compound  case  theory  remark  C_Q(⁶⁷Zn) [MHz]
In-Ga-Zn oxide (amorphous, 2:1:3 metal atomic ratio)  Zn atom (bonded to 4 O at 1.93 to 1.99 Å), quenched structure 5, no defects  r2SCAN with semicore states  such values missed their lab check; a learned potential made the glass  -8.7
amorphous ternary oxide containing gallium and zinc in a mole ratio of 1 to 2  Zn atom (bonded to 4 O; 3.78 Å from the defect) at an O vacancy holding one H (charge +1; as H on metal; the missing O was bonded to 3 Ga; nearest metals Ga at 1.8 Å, Ga at 1.9 Å, Ga at 2.5 Å, Zn at 3.4 Å and Zn at 3.6 Å)  HSE06 on r2SCAN geometries  such values missed their lab check; a learned potential made the glass; includes a lasting rearrangement of the glass  -20.5